| Crystal | System | Functional | Remark | Adsorption energy for molecular (undissociated) adsorption, negative if favourable [eV] |
|---|---|---|---|---|
| OH-terminated amorphous SiO₂ (4.1 OH nm⁻²) | trimethylaluminium adsorbed on a full inhibitor layer of (dimethylamino)trimethylsilane (bound by SiMe3(NMe2) + H* → SiC3H9* + C2H7N; 2.8 per nm²), less one molecule per cell,, 1.45 nm² surface unit cell | ωB97M-V//r2SCAN+rVV10 | not checked against measurements; one patch of a glass that a learned potential made; the slab has a lower form | -0.97 |